Calculated properties

## tetragonal molybdenum disilicide (I4/mmm, #139), Cu impurity, rich limits set by the pure elements or spontaneous vacancies, ignoring other compounds
PBEsol on r2SCAN geometries results
remark: the same calculation in r2SCAN missed its lab check; may not be converged with the cell's size; this route is in doubt
equilibrium E_a for Mo-vacancy-assisted diffusion from the ground-state site, Mo-rich: 12.41 eV
equilibrium E_a for Si-vacancy-assisted diffusion from the ground-state site, Mo-rich: 2.70 eV
equilibrium E_a for Mo-vacancy-assisted diffusion from the ground-state site, Si-rich: 8.02 eV
equilibrium E_a for Si-vacancy-assisted diffusion from the ground-state site, Si-rich: 3.73 eV